{"compound": "RhZnCuO4", "space_group": "No. 74", "system": "at 600 K", "method": "r2SCAN", "frequency at 50% cumulative lattice thermal conductivity [cm^-1]": 63, "frequency at 90% cumulative lattice thermal conductivity [cm^-1]": 165}
{"compound": "WBaF6", "space_group": "No. 12", "method": "r2SCAN+U", "remark": "has imaginary modes", "wavenumber of the most imaginary phonon mode [cm^-1]": -53, "phonon cut-off frequency ν_max [cm^-1]": 628}